Calculated properties

Q: What does r2SCAN meta-GGA give for AcBiTe [P4/nmm]?
A: The minimum plasma frequency over polarization directions is 0.50 eV, the fraction of incident solar radiation absorbed by a flat surface is 50 %, the light transmittance τv of a layer of thickness 200 nm under daylight illumination is 4 % and the Ep,mid/Ep,max of the three principal plasma energies is 1.

Q: What does anisotropic Eliashberg theory in r²SCAN give for Zr₃CdAl [Cmmm]?
A: The anisotropic Eliashberg Tc (r2SCAN) is 7.3 K.

Q: What does r²SCAN+rVV10 fit to orders give for KMn₂SbSe [I4mm] (transition: Néel)?
A: The θCW (fit to energies of magnetic configurations) is -1912 K and the width of the magnon spectrum from mapping the energies of magnetic orders onto a spin model is 166 meV.

Task: estimate the r²SCAN+U result for CaCo₂O₄ [P2₁/m].
Answer: mass per unit volume 4.93 g cm⁻³ and decomposition energy (negative if stable) -38 meV atom⁻¹

Q: What does r²SCAN, static, by perturbation theory give for BaSrTe2S6 [R3]?
A: The powder d_eff in the static limit is 64.97 pm/V and the max. static d_eff (all polarizations parallel) is 83.87 pm/V.

Task: estimate the r²SCAN+D4 result for N₂BrCl [Pmma].
Answer: mass per unit volume 1.91 g cm⁻³ and decomposition energy (negative if stable) 33 meV atom⁻¹

Task: estimate the HSE06 hybrid DFT result for In₂O₂(CO₃) [Pnma].
Answer: calculated minimum direct energy gap 4.03 eV, mass per unit volume 5.40 g cm⁻³ and decomposition energy (negative if stable) 39 meV atom⁻¹

Q: What does PBEsol, harmonic give for Li₂CuBSb₂ [P4̄m2] (element: Sb)?
A: The one-dimensional root mean square displacement of antimony atoms at 298 K (PBEsol) is 0.079 Å.

Measurements on CsAuI3 (I4/mmm) find a band gap of 1.31 eV (mixed-valence double perovskite, direct).
Task: estimate the HSE06 hybrid DFT result for tetragonal CsAuI₃ [I4/mmm].
Answer: calculated minimum direct energy gap 1.08 eV

In experiments on ThTl3 (Pm-3m), the density is 13.11 g/cm³ (L12, 298 K, X-ray powder diffraction).
Q: What does r2SCAN meta-GGA give for ThTl₃ [Pm3̄m]?
A: The mass per unit volume is 12.65 g cm⁻³, the decomposition energy (negative if stable) is -59 meV atom⁻¹, the cohesive energy of the solid is 3.28 eV/atom and the DOS at EF is 0.65 per eV per atom.

Task: estimate the r²SCAN, for one domain at 0 K result for Mg(IO₃)₂ (magnesium iodate) [P2₁].
Answer: abs(d33) 0.0 pC/N

Task: estimate the r2SCAN meta-GGA result for PdAs2 [Pa-3].
Answer: volume-normalized absorption cross-section of a small spherical particle in water, averaged over λ = 700–1350 nm 2.9 μm² per μm³ and volume-normalized absorption cross-section of a small spherical particle in water, averaged over λ = 400–700 nm 8.6 μm² per μm³

Q: What does r2SCAN meta-GGA give for SnNbS₂ [P6₃/mmc]?
A: The spin polarization of the current (negative for minority spin) is 0.0 %, the ωp,min over all directions is 2.20 eV, the maximum directional plasma frequency ωp,max is 4.97 eV, the bulk resistivity times mean free path, ρ0λ is 24.3 10⁻¹⁶ Ω m², the best-axis ρλ product is 18.3 10⁻¹⁶ Ω m² and the worst-axis ρλ product is 71.5 10⁻¹⁶ Ω m².

Q: What does a calculation of effective masses (r²SCAN on HSE06's structure, without spin-orbit coupling) give for double perovskite Sr₂AlSbO₆?
A: The ⟨mh*⟩ is 1.71 mₑ, the electron effective mass for density of states calculations is 0.33 mₑ, the electron effective mass in the lightest direction is 0.34 mₑ, the heaviest principal electron mass is 0.34 mₑ, the vertical energy gap from the conduction band edge to the next band up is 2.84 eV and the density of states effective mass of holes mdh is 4.84 mₑ.

Q: What does HSE06 hybrid DFT give for TlSn₂Se₂Cl [Pmn2₁]?
A: The calculated energy gap is 1.03 eV.

Q: What does HSE06+D3 give for GaSeCl [P3m1]?
A: The magnetic moment per atom is 0.00 Bohr magnetons per atom.